{"formula": "borophosphosilicate glass with three B and two P to 14 Si (modelled as Si28B6P4O75)", "case": "reaction P=O + NH3 → P(NH2)-OH of one molecule with one P=O bond, at one 1.46 Å bond picked for a low product, with the attacked P bonded to 4 O, and the double bond's O to 1 P", "xc": "rev-vdW-DF2 on r²SCAN+rVV10 geometries", "remark": "the same calculation in r2SCAN+rVV10 missed its lab check on reaction energies; the glass is a bond-switching model; other bonds change too", "ΔE_rxn (vs. free molecule + empty glass, negative = favourable) [eV]": -0.14}
{"formula": "bare a-Al2O3", "case": "reaction [C4H12NSi]* + MoCl5 → Cl* + [C4H12NSi]MoCl4* at a full inhibitor layer of (dimethylamino)trimethylsilane (bound by SiMe3(NMe2) → SiC4H12N* + CH3*; 0.9 per nm²), 1.11 nm² surface unit cell", "xc": "r²SCAN+rVV10", "remark": "not checked against measurements; in the adsorbed product the ligand only bridges to the surface; one patch of a glass that a learned potential made", "energy of the adsorbed products relative to the separated reactants [eV]": -0.32}
{"formula": "amorphous HfO2 with 6.7 OH per nm²", "case": "reaction HfCl4 → HfCl3* + Cl* at a full inhibitor layer of benzenethiol (bound by PhSH + OH* → C6H5S* + H2O; 4.2 per nm²), less one molecule per cell,, 1.19 nm² cell", "xc": "r²SCAN+rVV10", "remark": "not checked against measurements; one patch of a glass that a learned potential made", "energy of the adsorbed products relative to the separated reactants [eV]": -0.58}
{"formula": "the reaction Ta(CH3NCH2)(N(CH3)2)4* → Ta(N(CH3)2)4* + CH3NCH2* on Si-terminated TaSi2(10-12)", "xc": "RPBE//rev-vdW-DF2", "remark": "this method puts whole depositions too far uphill", "surface reaction energy ΔE, each adsorbate in its own cell [eV]": -1.25}